A 2D form of MnV2S6 in C2/m (number of layers: 2) was studied in rVV10 (remark: doubtful), where its magnetization M equals 0.10 Bohr magnetons per atom.

Fe3Al4(1 0 0) in I4/mmm (4.5 Å thick film) was studied in HISS (remark: doubtful: the cells may be in different spin or electronic states, so their differences needn't come from the stated change), where its magnetization M equals 1.17 Bohr magnetons per atom.

MnFe2CoPt2 in P4mm was studied in rMS-RPBEl, where its magnetization M equals 1.72 Bohr magnetons per atom.

Within DFT-PBEsol, hexagonal CsVCl3 (remark: not the ground state) is found to have a magnetization M of 0.48 Bohr magnetons per atom.